DFT results

Cd2MgZnCl8, nanosheet | revPBE+D3 (remark: doubtful: it includes the strain energy of another functional's geometry) | ΔE_mix vs. isostructural 2D CdZnCl4 and 2D CdMgCl4 0.796 meV atom⁻¹